Calculated properties

rhombohedral indium (In) [R-3m, rhombohedral], (11-20) surface, film thickness 9.0 Å by WC → density of states within about 0.2 eV of the Fermi level 0.474 states/eV per atom
TiGe3As4O2 [P1] by PBE → mean distance from Ti to its nearest neighbour 1.758 Å
α-Sr3P2O8, neutral strontium vacancy (10-fold site), cell size N_atoms = 52 by PBE → mean outward shift of the defect site's first shell of neighbours 0.113 Å, largest shift of a host atom 0.387 Å
tetragonal Mn2CoAu [P4/mmm, tetragonal] by PBEsol (remark: not the ground state) → elastic constant C11 224.4 GPa, elastic constant C12 109.4 GPa, elastic constant C13 156.6 GPa, elastic constant C33 194.2 GPa, elastic constant C44 111.3 GPa, Poisson's ratio (Hill average) 0.334